Calculated properties

rhombohedral NaAg2YCl6 (space group R3, no. 146); DFT (r2SCAN) (remark: without LO-TO splitting); highest zone-center phonon frequency: 265 cm-1
orthorhombic Al4CO4 (space group Cmc21, no. 36), (001) plane strained biaxially by +2%, remaining dimensions unchanged; hybrid DFT (HSE06); mean distance to the nearest neighbour: 1.820 Å; shortest distance from C to its first shell of neighbours: 1.927 Å; longest distance from C to its first shell of neighbours: 1.981 Å
hexagonal LiAgSi2 (space group P-6m2, no. 187); DFT (r2SCAN) (remark: without LO-TO splitting); highest zone-center phonon frequency: 682 cm-1
tetragonal Co4Cu3 (space group I4/mmm, no. 139); DFT-PBEsol; bulk modulus: 197 GPa